| crystal | space group | method | remark | formation energy [eV/atom] | observed |
|---|---|---|---|---|---|
| tetragonal Cs2CuBrCl6 | #139 | HSE06 hybrid DFT | - | -1.1 | - |
| AlGaB4 | Fmm2 | r2SCAN meta-GGA | - | 0.2 | - |
| CoSnF6 | R-3 | DFT (PBEsol) | - | -2.2 | - |
| rhombohedral FeCo2Ni2 | #160 | r2SCAN meta-GGA | doubtful: it includes the strain energy of another functional's geometry | 0.0 | - |
| trigonal TaW2CN2 | #156 | DFT (PBEsol) | - | -0.6 | - |
| triclinic CuGaCl4 | #2 | r2SCAN+D3(BJ) | doubtful: it includes the strain energy of another functional's geometry | -1.1 | - |
| orthorhombic Sn2Ge2SSe3 | #65 | PET-OMat-S (machine-learned potential) | - | -0.3 | - |
| rhombohedral NiAl | #166 | r2SCAN meta-GGA | - | -0.4 | NiAl (Pm-3m): formation enthalpy -117.6 kJ/mol, or -0.60927 eV/atom (298 K) |
| orthorhombic NbCo2B4 | #71 | HSE06 hybrid DFT | - | -0.4 | - |
| rhombohedral InB4P4Sb | #160 | DFT (PBEsol) | - | 0.0 | - |
| rhombohedral IrCo3Pt | #160 | mBEEF | doubtful: it includes the strain energy of another functional's geometry | 0.0 | - |
| CsRbK4I6 | C2/m | HSE06 hybrid DFT | - | -1.7 | - |
| rhombohedral Fe2Te3 | #148 | HSE06 hybrid DFT | doubtful: it includes the strain energy of another functional's geometry | 0.1 | - |
| Ag3CuTl4Te8 | P-4 | DFT (PBEsol) | - | -0.1 | - |
| trigonal CsHgAlCl6 | #149 | DFT (PBEsol) | - | -1.4 | - |
| tetragonal Zr2MnIr2CoAl2 | #115 | DFT (PBEsol) | doubtful | -0.7 | - |
| monoclinic Ta2ReS3Se3 | #8 | rVV10 | - | -0.8 | - |
| trigonal ordered BaI1.5Br0.5 | #164 | r2SCAN meta-GGA | - | -2.2 | - |
| BaInO3 | Pm-3m | TPSS | - | -1.8 | - |
| AgCoNi2 | Imm2 | DFT (PBEsol) | - | 0.3 | - |
| rhombohedral Rb2K2SnBi2 | #166 | r2SCAN meta-GGA | - | -0.3 | - |
| BaSnHf2O6 | Fm-3m | HSE06 hybrid DFT | - | -2.9 | - |
| tetragonal Ni12AlSb3 | #123 | vdW-DF-C09 | doubtful: it includes the strain energy of another functional's geometry | -0.2 | - |
| tetragonal Pd4Cu2InGa | #139 | HSE06 hybrid DFT | doubtful: it includes the strain energy of another functional's geometry | -0.6 | - |